Crystal & System & Method & Remark & Isotropic ²⁹Si hyperfine coupling a [MHz] & Axial ²⁹Si hyperfine coupling b (A∥ = a + 2b) [MHz] \\
\hline
Si (silicon) & tin substitutional adjacent to the silicon self-interstitial, charge +1, spin 1/2, about Cs symmetry, nucleus: Si with 4 Si at 2.35 to 2.36 Å, 4.5 Å from the atom with the most spin, mean of 2 alike & r²SCAN on HSE06 geometries & this charge is never the stable one; the isotropic part lacks core polarization & -67.0 & -2.23 \\
4H-silicon carbide & chlorine dopant on a carbon site adjacent to a vacancy on the carbon sublattice, 4H polytype, charge +2, spin 1/2, on the quasi-cubic site of C and the quasi-cubic site of C, about C1 symmetry, nucleus: Si with 3 C at 1.87 to 1.90 Å and 1 Si at 2.65 Å, with the most spin & DD-PBE0 on HSE06 geometries & the isotropic part lacks core polarization & -235 & -31.3 \\